DFT results

[DFT-PBEsol] InAl4Sb5 in I-4 (remark: without LO-TO splitting): highest Γ-point phonon frequency = 308 1/cm
[rev-vdW-DF2] PdPtS4Cl4 in P-1: formation enthalpy = -0.54 eV/atom